Relaxed structures from a DFT study of interstitial H near the interface of SiO2 on the polar faces of GaN

They can include metastable forms and reference structures, such as a clean host or a free molecule. Learned potentials proposed many of the starting structures, and made any amorphous part.

A periodic cell (Ga158H13N150O146Si66, charge -1), relaxed in HSE06:
533
Lattice="11.0371 11.4701 0 -11.9201 11.4701 0 0.483 -0.349 25.1699" pbc="T T T"
N -9.174 8.86 0.445
N -3.02 7.222 0.518
N 2.309 8.858 0.45
N -3.46 18.696 0.486
N -6.883 11.128 0.623
N 4.594 11.125 0.627
N -2.1 4.2 0.711
N 3.221 5.739 0.718
N 0.118 6.495 0.731
N -6.068 8.024 0.704
N 5.418 8.02 0.703
N -2.537 15.667 0.668
N -5.69 16.356 0.712
N 2.778 17.215 0.723
N -0.322 17.963 0.692
N -0.768 9.583 0.838
N 0.589 14.934 0.817
N 5.805 16.362 0.758
N -1.201 21.075 0.788
N -1.168 1.205 0.915
N 1.007 3.482 0.86
N -3.759 10.368 0.861
N 7.722 10.355 0.856
N -10.027 11.948 0.851
N 1.453 11.938 0.857
N -1.611 12.685 0.92
N -4.714 13.413 0.915
N 6.757 13.404 0.915
N -7.812 14.2 0.972
N 3.676 14.197 0.977
Ga -7.411 9.36 1.233
Ga 4.082 9.354 1.236
Ga -3.919 16.912 1.228
Ga -1.655 19.241 1.216
Ga -3.468 5.449 1.274
Ga 1.885 7.071 1.274
Ga -1.224 7.754 1.265
Ga -4.283 8.564 1.338
Ga -10.448 10.103 1.319
Ga 1.033 10.099 1.326
Ga -0.783 16.209 1.324
Ga 1.422 18.538 1.289
Ga -2.502 2.446 1.448
Ga 2.764 4.004 1.443
Ga -0.358 4.753 1.374
Ga 4.999 6.208 1.374
Ga 7.215 8.541 1.359
Ga -5.16 11.605 1.404
Ga 6.322 11.587 1.404
Ga -8.202 12.366 1.367
Ga 3.279 12.362 1.373
Ga 2.324 15.472 1.44
Ga 4.548 17.683 1.383
Ga 0.563 1.714 1.506
Ga -2.024 10.914 1.505
Ga 9.457 10.899 1.498
Ga 0.125 13.189 1.505
Ga -2.937 13.944 1.47
Ga -6.04 14.672 1.525
Ga 5.44 14.665 1.537
N -7.394 9.326 3.229
N 4.098 9.32 3.232
N -0.715 16.145 3.246
N -3.94 16.953 3.172
N -1.65 19.336 3.16
N -0.337 4.736 3.328
N -3.425 5.51 3.262
N 4.967 6.266 3.312
N 1.892 7.055 3.255
N -1.232 7.789 3.251
N -4.293 8.549 3.288
N 7.217 8.517 3.302
N -10.447 10.093 3.279
N 1.025 10.072 3.287
N -8.244 12.37 3.341
N 3.241 12.364 3.347
N 4.536 17.736 3.321
N 1.424 18.517 3.264
N 0.581 1.69 3.425
N -2.528 2.454 3.398
N 2.761 3.986 3.374
N -2.062 10.865 3.426
N 9.414 10.871 3.419
N -5.168 11.608 3.359
N 6.316 11.591 3.36
N 0.148 13.139 3.423
N -2.959 13.959 3.413
N -6.066 14.663 3.438
N 5.432 14.668 3.448
N 2.343 15.45 3.371
Ga 0.116 6.536 3.907
Ga -2.977 7.274 3.941
Ga 5.438 8.049 3.926
Ga -6.073 8.059 3.926
Ga 2.354 8.82 3.934
Ga -0.739 9.557 3.948
Ga 2.749 17.255 3.948
Ga -0.438 17.969 3.928
Ga 1.89 20.279 3.929
Ga -1.175 21.031 3.927
Ga -1.193 1.182 4.027
Ga 0.996 3.484 3.999
Ga -2.109 4.254 3.968
Ga -5.171 5.008 3.983
Ga 3.211 5.78 3.95
Ga -3.844 10.331 3.975
Ga 7.643 10.297 3.976
Ga -6.936 11.089 3.964
Ga 4.549 11.081 3.967
Ga 1.471 11.849 3.97
Ga -10.008 11.857 3.968
Ga -1.639 12.675 4.027
Ga -4.715 13.401 4.012
Ga 6.752 13.373 4.015
Ga -7.839 14.157 4.005
Ga 3.647 14.157 4.007
Ga 0.57 14.942 3.982
Ga -2.517 15.839 3.988
Ga -5.617 16.474 3.962
Ga -3.321 18.651 3.962
H -2.107 17.501 4.613
N 0.995 3.467 5.931
N -2.109 4.25 5.918
N -5.172 5.008 5.93
N 3.226 5.767 5.897
N 0.125 6.526 5.88
N -2.974 7.281 5.904
N -6.053 8.055 5.9
N 5.413 8.058 5.902
N -9.123 8.836 5.896
N 2.345 8.832 5.896
N -0.733 9.557 5.902
N -3.845 10.325 5.931
N 7.63 10.337 5.934
N -6.936 11.093 5.928
N 4.543 11.094 5.932
N -10.027 11.855 5.922
N 1.452 11.854 5.924
N 0.553 14.938 5.922
N -5.615 16.478 5.919
N 2.795 17.237 5.898
N -0.273 18.007 5.927
N -1.176 21.027 5.891
N -1.634 12.628 5.977
N 9.843 12.638 5.975
N -4.753 13.383 5.95
N 6.731 13.394 5.95
N -7.845 14.168 5.956
N 3.635 14.168 5.958
N -2.562 15.674 5.967
N -3.456 18.789 5.96
Ga -0.332 4.736 6.529
Ga 1.906 7.041 6.503
Ga -1.209 7.794 6.535
Ga -2.064 10.821 6.542
Ga 9.414 10.815 6.539
Ga 8.497 13.926 6.536
Ga -6.058 14.695 6.548
Ga 2.302 15.472 6.549
Ga -0.784 16.212 6.525
Ga 1.481 18.516 6.516
Ga -1.658 19.251 6.531
Ga 0.593 1.674 6.562
Ga 2.75 3.999 6.552
Ga -3.426 5.513 6.591
Ga 4.989 6.275 6.564
Ga -4.293 8.551 6.568
Ga 7.169 8.567 6.587
Ga -7.368 9.316 6.57
Ga 4.106 9.313 6.572
Ga 1.012 10.085 6.571
Ga -5.168 11.602 6.564
Ga 6.313 11.606 6.566
Ga -8.271 12.367 6.552
Ga 3.208 12.368 6.553
Ga 0.149 13.151 6.559
Ga -2.987 13.908 6.55
Ga 5.415 14.693 6.554
Ga -3.857 16.989 6.586
Ga 4.543 17.744 6.568
Ga 0.569 21.548 6.564
N 1.925 7.045 8.433
N 1.498 18.518 8.448
N 0.606 1.668 8.521
N 2.717 4.011 8.495
N -0.339 4.715 8.473
N 4.987 6.272 8.534
N -1.217 7.796 8.491
N -4.281 8.556 8.535
N -7.351 9.315 8.55
N 1.013 10.091 8.549
N -2.045 10.806 8.496
N 9.432 10.81 8.494
N -5.158 11.606 8.524
N 6.321 11.612 8.526
N -8.278 12.371 8.506
N 3.2 12.371 8.507
N 0.164 13.138 8.521
N -3.004 13.91 8.482
N 8.479 13.925 8.465
N -6.077 14.699 8.501
N 5.402 14.701 8.503
N 2.277 15.482 8.495
N -0.779 16.183 8.48
N 4.55 17.742 8.535
N -1.658 19.27 8.498
N 0.573 21.561 8.547
N -3.446 5.509 8.556
N 7.185 8.567 8.557
N 4.122 9.315 8.552
N -3.893 16.979 8.563
Ga 0.157 6.519 8.996
Ga -1.651 12.639 9.012
Ga 9.826 12.641 9.006
Ga -0.281 17.991 8.989
Ga -2.107 4.22 9.124
Ga 2.329 8.795 9.136
Ga -6.933 11.132 9.117
Ga 4.545 11.132 9.117
Ga -4.76 13.416 9.128
Ga 6.721 13.419 9.124
Ga -7.87 14.199 9.053
Ga 3.606 14.2 9.054
Ga -2.551 15.687 9.117
Ga 1.891 20.267 9.139
Ga 0.976 3.459 9.177
Ga 3.215 5.772 9.17
Ga -2.969 7.283 9.194
Ga -6.018 8.025 9.199
Ga 5.456 8.024 9.206
Ga -0.733 9.542 9.201
Ga -3.806 10.341 9.161
Ga 7.672 10.345 9.167
Ga -10.015 11.863 9.216
Ga 1.463 11.865 9.217
Ga 0.533 14.932 9.176
Ga -5.655 16.455 9.234
Ga 5.823 16.455 9.236
Ga 2.775 17.242 9.176
Ga -3.413 18.756 9.188
Ga -1.174 21.012 9.198
N 0.219 6.519 10.863
N -1.684 12.651 10.89
N 9.792 12.654 10.884
N -7.934 14.228 10.939
N 3.545 14.228 10.94
N -0.22 17.991 10.861
N -2.124 4.206 11.063
N 3.225 5.766 11.096
N 2.37 8.801 11.086
N -3.738 10.369 11.111
N 7.741 10.373 11.117
N 4.533 11.15 11.103
N -6.945 11.15 11.102
N -4.798 13.425 11.078
N 6.682 13.427 11.074
N -2.566 15.674 11.062
N 2.787 17.234 11.101
N 1.932 20.273 11.089
N 0.896 3.43 11.201
N -2.97 7.27 11.174
N -5.995 8.051 11.223
N 5.479 8.05 11.229
N -0.688 9.484 11.243
N 0.456 14.9 11.203
N -3.413 18.742 11.175
N -1.129 20.958 11.243
N -9.992 11.875 11.278
N 1.487 11.874 11.279
N -5.707 16.426 11.253
N 5.774 16.426 11.252
Ga -7.351 9.34 11.458
Ga 4.125 9.34 11.46
Ga -0.377 4.842 11.596
Ga -0.82 16.312 11.59
Ga -1.574 19.068 11.649
Ga 0.436 1.575 11.683
Ga -1.132 7.597 11.657
Ga -1.94 10.907 11.67
Ga 9.54 10.908 11.667
Ga -5.123 11.63 11.69
Ga 6.355 11.631 11.691
Ga -8.176 12.517 11.719
Ga 3.303 12.517 11.718
Ga -0.004 13.047 11.683
Ga -2.998 13.884 11.651
Ga 8.48 13.884 11.652
Ga -6.203 14.59 11.713
Ga 5.276 14.589 11.713
Ga 2.715 3.998 11.778
Ga -3.46 5.449 11.765
Ga 1.892 6.999 11.773
Ga 2.273 15.467 11.781
Ga -3.901 16.918 11.76
Ga 1.45 18.47 11.772
Ga -4.209 8.622 11.877
Ga 7.269 8.621 11.877
Ga 1.093 10.033 11.914
Ga 0.653 21.503 11.914
Ga 4.911 6.267 11.954
Ga 4.47 17.738 11.955
O -0.851 6.036 13.053
O -1.291 17.503 13.05
O -0.966 11.789 13.177
O 10.514 11.8 13.173
O -7.048 13.525 13.2
O 4.434 13.529 13.201
H 2.719 3.93 13.308
H 1.671 6.938 13.287
H 2.283 15.396 13.311
H 1.234 18.41 13.287
O -5.275 11.318 13.432
O 6.201 11.327 13.435
O -2.969 13.464 13.416
O 8.509 13.47 13.417
O -3.292 5.304 13.556
O -3.734 16.77 13.552
O -4.078 8.955 13.669
O 7.39 8.957 13.67
O -10.002 9.766 13.661
O 1.476 9.765 13.661
O 4.778 6.379 13.782
O 4.345 17.851 13.784
Si -1.874 5.576 14.24
Si -2.094 12.399 14.239
Si 9.383 12.402 14.237
Si -2.316 17.044 14.234
Si -4.407 10.37 14.389
Si 7.068 10.374 14.389
O -2.985 11.132 14.739
O 8.494 11.132 14.732
Si -6.972 13.891 14.803
Si 4.507 13.893 14.804
O 3.144 8.066 14.929
Si -9.1 9.485 14.947
Si 2.376 9.486 14.949
O -5.869 15.097 14.883
O 5.611 15.099 14.886
O 2.71 19.537 14.927
O -1.34 4.254 14.973
O -7.935 10.625 14.97
O 3.542 10.624 14.974
O -1.782 15.722 14.971
Si 3.919 6.662 15.117
Si 3.483 18.133 15.118
O 2.806 5.476 15.314
O -1.864 6.822 15.275
O -8.419 14.38 15.329
O 3.059 14.381 15.328
O 2.369 16.948 15.313
O -2.309 18.291 15.268
O -0.898 1.679 15.455
O -1.335 13.149 15.453
O 0.974 3.494 15.685
O -5.373 10.247 15.698
O 6.105 10.253 15.7
O -6.509 12.663 15.732
O 4.967 12.665 15.734
O 0.533 14.968 15.689
Si -0.592 3.199 15.933
Si 2.483 4.017 15.925
Si -1.033 14.67 15.932
Si 2.044 15.489 15.926
O -4.111 5.827 16.036
Si -6.741 11.074 15.972
Si 4.735 11.076 15.976
O -4.558 17.299 16.03
Si -5.149 15.773 16.167
Si 6.333 15.772 16.172
O 1.515 9.562 16.301
O 1.078 21.03 16.299
Si -2.963 6.929 16.44
Si -3.408 18.4 16.433
O -6.698 6.76 16.534
O 4.777 6.763 16.531
O -3.297 8.504 16.67
O 8.182 8.506 16.663
O -4.022 14.758 16.708
O 7.46 14.756 16.71
O -0.991 9.857 16.86
O -1.43 21.324 16.852
O -6.298 15.9 17.306
O 5.185 15.899 17.312
O -1.133 3.332 17.471
O 2.615 4.113 17.509
Si -2.467 9.636 17.495
Si 0.481 9.579 17.51
Si 9.014 9.637 17.488
O -7.227 10.794 17.487
O 4.247 10.797 17.491
O -1.577 14.802 17.47
O 2.183 15.583 17.509
Si 0.041 21.048 17.505
O -3.379 10.958 17.688
O 8.104 10.96 17.682
Si 5.266 5.921 17.85
O -2.366 6.45 17.864
Si 4.828 17.39 17.854
O -2.812 17.919 17.856
Si -2.661 3.19 18.05
Si -3.105 14.662 18.048
O 0.518 8.155 18.301
O 0.081 19.626 18.299
O -10.583 10.784 18.522
O 0.896 10.783 18.529
O -4.877 6.415 18.686
O 6.598 6.415 18.681
O -3.355 13.278 18.822
O 8.125 13.277 18.824
Si 2.743 4.856 18.916
O 4.059 5.807 18.912
Si 2.306 16.324 18.917
O 3.623 17.275 18.917
O -2.108 9.191 19.015
O 9.374 9.193 19.006
Si -7.041 11.279 19.019
Si 4.438 11.277 19.024
Si -3.914 11.776 18.996
Si 7.567 11.774 18.992
O -3.12 4.349 19.095
Si -3.344 5.956 19.06
O -3.564 15.821 19.092
Si -3.789 17.429 19.055
O 1.454 5.79 19.205
O -5.501 11.73 19.159
O 5.98 11.727 19.155
O 1.018 17.261 19.201
O -7.929 12.615 19.261
O 3.553 12.613 19.276
Si 0.986 7.288 19.592
Si 0.548 18.758 19.59
O 2.902 3.64 19.945
O 2.461 15.108 19.947
O -7.458 10.038 20
O 4.023 10.035 20.004
Si -10.727 11.318 20.051
Si 0.752 11.316 20.059
O 2.267 8.033 20.229
O 1.826 19.503 20.232
O 1.652 1.384 20.271
O -3.326 11.077 20.339
O 8.153 11.073 20.335
O 1.211 12.852 20.279
Si -8.79 13.553 20.274
Si 2.689 13.553 20.284
O -2.877 6.614 20.449
Si -2.048 10.099 20.361
Si 9.435 10.1 20.354
O -3.321 18.092 20.439
O -0.783 11.092 20.482
O 10.694 11.101 20.472
O -0.252 7.13 20.648
O -0.692 18.592 20.639
Si -8.61 9.361 20.936
Si 2.869 9.357 20.937
O -9.805 10.443 21.037
O 1.677 10.442 21.043
Si -1.714 7.359 21.296
Si -2.153 18.829 21.287
O -2.002 8.944 21.473
O -2.429 20.416 21.462
O -7.951 13.644 21.644
O 3.525 13.652 21.657
O -6.574 11.504 22.358
O 4.907 11.513 22.362
O -8.229 8.92 22.454
O 3.243 8.907 22.454
O -1.834 6.76 22.819
Si -7.091 12.947 22.803
Si 4.389 12.954 22.812
O -2.28 18.235 22.808
O -5.748 8.968 23.432
O 5.71 8.97 23.437
O 4.923 4.499 23.475
O 1.137 7.652 23.529
O 4.494 15.975 23.506
O -0.866 16.087 23.512
O 0.703 19.122 23.503
O -1.683 2.25 23.621
O -3.114 4.423 23.649
O -0.423 4.617 23.554
O 2.334 5.051 23.565
O -5.887 13.72 23.56
O -2.111 13.711 23.581
O 5.596 13.728 23.571
O -3.562 15.871 23.608
O 1.903 16.52 23.552
O 1.119 1.179 23.742
O -4.503 6.578 23.668
O 6.971 6.582 23.652
O 0.681 12.636 23.74
O 4.274 6.924 23.825
O -3.155 8.648 23.841
Si 2.315 8.694 23.79
O 8.307 8.66 23.807
Ga -5.874 10.708 23.805
Ga 5.598 10.709 23.81
O 9.896 10.671 23.829
O -4.13 11.229 23.826
O 7.339 11.237 23.839
O 3.834 18.398 23.82
Si 1.87 20.169 23.784
Ga 0.775 5.904 23.944
Si -2.951 7.063 23.95
O -9.793 10.208 23.869
O 1.691 10.2 23.877
O -1.569 10.662 23.853
O -8.23 12.531 23.945
Ga -5.322 15.48 23.95
Ga 0.335 17.37 23.917
Si -3.399 18.548 23.933
O 3.253 12.528 23.955
Si -2.125 15.247 24.022
Ga 6.164 15.485 23.978
Ga -0.625 0.904 24.114
Si -1.684 3.784 24.059
Si 3.783 5.39 24.092
Si -5.741 7.568 24.107
Si 5.738 7.567 24.108
Ga -1.066 12.376 24.119
Si 3.341 16.866 24.1
Si -3.032 10.178 24.267
Si 8.439 10.179 24.261
Si 1.882 11.749 24.271
Si -9.6 11.755 24.266
H -0.768 20.878 24.949
H 1.499 3.078 25.009
H -0.343 9.357 24.994
H 1.105 14.506 24.969
H -4.248 13.03 25.061
H 7.211 13.015 25.062
H -7.255 13.866 25.127
H 4.238 13.858 25.133
